Computed values

formula; space group; functional; remark; most imaginary phonon frequency [cm-1]
AgPdP2O7; C2; r²SCAN; has imaginary modes; -86